First-principles data

PET-OMat-S (machine-learned potential) predicts that pyrite-type ruthenium ditelluride (biaxially strained by +3% in the (001) plane, cell otherwise fixed) has a wavenumber of the lowest-lying optical phonon at the Brillouin zone centre (negative if imaginary) of 86.23 cm^-1. SevenNet-l3i5 (machine-learned potential) gives PbCdSe2 (space group R-3m) a wavenumber of the lowest-lying optical phonon at the Brillouin zone centre (negative if imaginary) of 42.80 cm^-1. GGA-PBEsol gives TaBSi2 (space group P3m1) (constrained to the TaBGe2 lattice) a wavenumber of the lowest-lying optical phonon at the Brillouin zone centre (negative if imaginary) of 174.4 cm^-1. GGA-PBE predicts that ordered Sc0.5Ga0.5N (space group Pmmn) (constrained to the ScInN2 lattice) has a wavenumber of the lowest-lying optical phonon at the Brillouin zone centre (negative if imaginary) of -180.5 cm^-1.